{"compound": "SrAs2O6", "space_group": "P-31m", "system": "substitutional W on the As site (WAs)", "method": "r2SCAN with HSE06 band edges", "remark": "further charges may be stable", "unpaired-electron count n_unp at a net charge of +1": 0.00, "unpaired-electron count n_unp at a net charge of 0": 1}
{"compound": "SrIn2O4", "space_group": "Pnma", "system": "Sr on In's site, site 4c at 0.07 0.25 0.39", "method": "r2SCAN with HSE06 band edges", "unpaired-electron count n_unp at a net charge of +1": 0.00, "unpaired-electron count n_unp at a net charge of 0": 1, "unpaired-electron count n_unp at a net charge of -1": 0.00}
{"compound": "ordered Ga0.25Al0.75Sb", "space_group": "P-43m", "system": "Al interstitial (Al_i)", "method": "r2SCAN+rVV10 with HSE06 band edges", "remark": "further charges may be stable", "unpaired-electron count n_unp at a net charge of +2": 1, "unpaired-electron count n_unp at a net charge of +1": 0.00}
{"compound": "Li4Ca(BO3)2", "space_group": "Pnnm", "system": "B vacancy defect (VB)", "method": "r2SCAN with HSE06 band edges", "unpaired-electron count n_unp at a net charge of +2": 1, "unpaired-electron count n_unp at a net charge of +1": 0.00, "unpaired-electron count n_unp at a net charge of 0": 1, "unpaired-electron count n_unp at a net charge of -1": 0.00, "unpaired-electron count n_unp at a net charge of -2": 1, "unpaired-electron count n_unp at a net charge of -3": 0.00}